## Pr2O2Te (103)/ZnTe (110) interface
r2SCAN+rVV10 results
work of separation: 0.608 J/m²
shortest distance across: 2.00 Å
interface dipole: -1.34 eV

## RuAl2 (111)/Ca2Ge (100) interface, coincidence cell 3
r2SCAN+rVV10 results
work of separation: 1.76 J/m²
shortest distance across: 2.57 Å
interface dipole: 2.17 eV

## F-43m GaP(110) on P63/mmc Na3Sb(10-10)
r2SCAN+rVV10 results
work of separation: 0.478 J/m²
shortest distance across: 2.67 Å
interface dipole: 1.83 eV

## PtSe2 (0001)/CuGaS2 (101) interface
r2SCAN+rVV10 results
remark: this method failed a lab check: work of separation
work of separation: 0.343 J/m²

## Au (100)/GeS (100) interface, coincidence cell 2
r2SCAN+rVV10 results
remark: this method failed a lab check: work of separation
work of separation: 1.06 J/m²

## cubic GeTe (100)/GaP (110) interface
r2SCAN+rVV10 results
work of separation: 0.695 J/m²
shortest distance across: 2.42 Å
interface dipole: -0.409 eV

## HfW2 (111)/BeO (0001)A interface
r2SCAN+rVV10 results
remark: this method failed a lab check: work of separation
work of separation: 3.16 J/m²

## Na4OI2 (001)/NaI (100) interface
r2SCAN+rVV10 results
work of separation: 0.377 J/m²
shortest distance across: 3.18 Å
interface dipole: -0.0603 eV

## DyCl3 (021)/Ta3N5 (001) interface, coincidence cell 2
r2SCAN+rVV10 results
work of separation: 0.707 J/m²
shortest distance across: 2.25 Å
interface dipole: 0.790 eV

## TmIn3 (100)/ZnAs (100) interface
r2SCAN+rVV10 results
remark: this method failed a lab check: work of separation
work of separation: 1.43 J/m²

## ZrN (100)/TiC (100) interface
r2SCAN+rVV10 results
work of separation: 1.74 J/m²
shortest distance across: 2.48 Å
contact potential: -2.41 eV

## MoB2 (10-14)/Ru (10-10) interface
r2SCAN+rVV10 results
work of separation: 4.64 J/m²
shortest distance across: 2.16 Å
contact potential: 0.0208 eV

## TiN (100)/Ar (100) interface
r2SCAN+rVV10 results
remark: this method failed a lab check: work of separation
work of separation: 0.180 J/m²

## Ta3Al2C (100)/TiC (100) interface
r2SCAN+rVV10 results
work of separation: 3.77 J/m²
shortest distance across: 1.42 Å
contact potential: -0.281 eV

## TbPO4 (110)/ZnO (11-20) interface
r2SCAN+rVV10 results
work of separation: 0.764 J/m²
shortest distance across: 1.98 Å
interface dipole: 0.403 eV

## P63/mmc Zr(0001) on Pm-3m NdB6(111)
r2SCAN+rVV10 results
work of separation: 3.09 J/m²
shortest distance across: 2.33 Å
contact potential: 0.282 eV

## AgAlO2 (11-20)/AlN (10-10) interface
r2SCAN+rVV10 results
work of separation: 2.45 J/m²
shortest distance across: 1.83 Å
interface dipole: -0.678 eV

## ScPt3 (100)/Ca4P2O (110) interface, coincidence cell 2
r2SCAN+rVV10 results
remark: this method failed a lab check: work of separation
work of separation: 1.95 J/m²

## Ga2AsP (112) [zincblende (110)]/TiO2 (112) [I4_1/amd] interface, coincidence cell 2
r2SCAN+rVV10 results
work of separation: 0.249 J/m²
shortest distance across: 1.66 Å
interface dipole: -0.719 eV

## Pnma SrGd2O4(001) on Pnma P2O5(100)
r2SCAN+rVV10 results
work of separation: 0.249 J/m²
shortest distance across: 2.56 Å
interface dipole: 0.535 eV

## Ge (100)/Pb2ZrTiO6 (110) [perovskite (100)] interface
r2SCAN+rVV10 results
work of separation: 0.902 J/m²
shortest distance across: 1.92 Å
interface dipole: 1.70 eV

## Na2PtO2 (011)/ZnO (10-10) interface
r2SCAN+rVV10 results
work of separation: 1.57 J/m²
shortest distance across: 2.12 Å
interface dipole: -3.11 eV

## Fm-3m Al(100) on P4132 Mo3Al2C(100), fit 4
r2SCAN+rVV10 results
work of separation: 3.64 J/m²
shortest distance across: 1.95 Å
contact potential: 0.0584 eV

## Nb2AlC (0001)/Ge2As2Te5 (0001) interface
r2SCAN+rVV10 results
remark: this method failed a lab check: work of separation
work of separation: 2.57 J/m²